Calculated properties

Within AM05, NbVIr6 in P-6m2 is found to have a DOS within ~0.4 eV of E$_{F}$ of 0.459 states/eV per atom and an E$_{mix}$ (ref. VIr$_{3}$ and NbIr$_{3}$, both P63/mmc) of 21.85 meV per atom.

Within r²SCAN, the $\mathrm{V_{Al}}$[0] defect (11-fold site) in Al5 Pt1 Ti1 in P4/mmm (28-atom cell) is found to have a DOS within ~0.4 eV of E$_{F}$ of 0.415 states/eV per atom.

Within r²SCAN+SOC, the $\mathrm{V_{Ir}}$[0] defect in Ba2 Ir1 O6 in P6$_{3}$mc (54-atom cell) is found to have a DOS within ~0.4 eV of E$_{F}$ of 0.481 states/eV per atom.

Within r²SCAN, As4 Cs4 Cu3 Ni1 in P1 is found to have a DOS within ~0.4 eV of E$_{F}$ of 0.496 states/eV per atom, a spin polarization near the Fermi level of -25.02 %, a highest spin magnetic moment among all atomic sites of 0.575 μB and an E$_{mix}$ (ref. CsCuAs and CsNiAs, both C2/m) of -2.081 meV per atom.

Within r²SCAN+rVV10, Ni substituting for Ta (site 1 of 2) in 4Hb-TaS2 in P63/mmc (8.33% Ni) is found to have a DOS within ~0.4 eV of E$_{F}$ of 0.377 states/eV per atom, a spin polarization near the Fermi level of -9.59 % and a highest spin magnetic moment among all atomic sites of 1.263 μB.

Within optB88-vdW, the $\mathrm{V_{N}}$[0] defect in N2 Nb1 Ta1 in P$\bar{3}$m1 (36-atom cell) is found to have a DOS within ~0.4 eV of E$_{F}$ of 0.386 states/eV per atom.

The $\mathrm{C_{N}}$ defect (next to 1 Hf and 5 Ti) in Hf1 N4 Ti5 in P$\bar{1}$ (1 in 12) was studied in GGA-PBEsol, where its DOS within ~0.4 eV of E$_{F}$ equals 0.539 states/eV per atom.

The $\mathrm{V_{F}}$[0] defect (next to 1 In and 1 Ni) in Ag2 F8 In1 Ni1 in P2/m (24-atom cell) was studied in r²SCAN, where its DOS within ~0.4 eV of E$_{F}$ equals 0.325 states/eV per atom, its spin polarization near the Fermi level equals -7.22 %, its total magnetization of the cell equals 3.877 μB and its highest spin magnetic moment among all atomic sites equals 1.764 μB.

The $\mathrm{Zr_{Al}}$[0] defect (site 2 of 3) in Al8 Ni1 Zr2 in P4/mmm (44-atom cell) was studied in optB88-vdW, where its DOS within ~0.4 eV of E$_{F}$ equals 0.382 states/eV per atom.

Within r²SCAN, the $\mathrm{O_{N}}$ defect (next to 2 Hf, 2 Ta and 2 Zr) in Hf1 N6 Ta2 Zr3 in Cm (1 in 18) is found to have a DOS within ~0.4 eV of E$_{F}$ of 0.339 states/eV per atom.

Within LDA, L12 CrPt3 in Pm-3m is found to have a DOS within ~0.4 eV of E$_{F}$ of 1.095 states/eV per atom, a spin polarization near the Fermi level of 59.55 % and a highest spin magnetic moment among all atomic sites of 2.502 μB. In experiments on it, the ordered moment is 2.22 μB (for Cr, 300 K, ordered alloy).

Within HSE, the $\mathrm{Se_{P}}$ defect in P1 Pd3 Sr1 in Pm (1 in 6) is found to have a DOS within ~0.4 eV of E$_{F}$ of 0.247 states/eV per atom.

The $\mathrm{O_{i}}$[0] defect in N2 Ta1 Zr3 in Cmcm (24-atom cell) was studied in HSE, where its DOS within ~0.4 eV of E$_{F}$ equals 0.342 states/eV per atom.

Within SG4, Ge4 In1 Ni3 Y2 in P$\bar{4}$m2 is found to have a DOS within ~0.4 eV of E$_{F}$ of 0.384 states/eV per atom.

Within r²SCAN, the $\mathrm{V_{Ca}}$[0] defect (site 2 of 2) in Ca4 La1 Se5 in I4/mmm (30-atom cell) is found to have a DOS within ~0.4 eV of E$_{F}$ of 0.081 states/eV per atom.

Within TM, Ti$_{3}$AlN$_{2}$ MAX phase is found to have a DOS within ~0.4 eV of E$_{F}$ of 0.460 states/eV per atom.